Simulation summary

With HSE12s, we obtain for a (10-10) film of Y6GaAs2 (about 14 Å thick (on the ordered crystal's own axes), with Sc for the outermost Y) a density of states within about 0.2 eV of the Fermi level of 0.790 states/eV per atom.

Calculations on Al5Mn [#182] with DFT (PBEsol) yield an elastic constant C33 of 250.3 GPa, an elastic constant C44 of 81.67 GPa, a Poisson's ratio (Hill average) of 0.235, a longitudinal speed of sound in a polycrystal of 7.781 km/s, a transverse speed of sound in a polycrystal of 4.580 km/s and an elastic Debye temperature of 624.9 K.

With r2SCAN+SOC, we obtain for Pt4Zn3Al [Fmmm] a density of states within about 0.4 eV of the Fermi level of 0.216 states/eV per atom.

Calculations on the neutral point defect v_Ag (next to 6 Ag and 8 Sc) in Ag5CuSc6 [#71] (24-atom cell, from the pure elements) with vdW-DF (remark: doubtful: it includes the strain energy of another functional's geometry) yield a formation energy of 1.35 eV.

With DFT (r2SCAN), we obtain for Al7GaN4P4 [#1] a formation energy of -0.88 eV/atom.

Calculations on AlCa2Sr (110) [#99] (5.4 Å film) with AM05 yield a theoretical band gap of 0.00 eV.

With HISS+SOC, we obtain for Br4Cl2TiTl2 (110) [#12] (11.5 Å film) a theoretical smallest direct gap of 3.288 eV.

Calculations on Ni substituting for Au in Mg3Au [P31m] (1 in 18) with DFT (r2SCAN) yield a density of states within about 0.4 eV of the Fermi level of 0.280 states/eV per atom.